the reaction SiH2CH3* → SiHCH3* + H* on Si-terminated tetragonal WSi2(112)
functional: r²SCAN+rVV10//rev-vdW-DF2
remark: the same calculation in rev-vdW-DF2 missed its lab check; the saddle has no imaginary mode on a rigid slab
forward activation barrier from the adsorbed reactant: 0.14 eV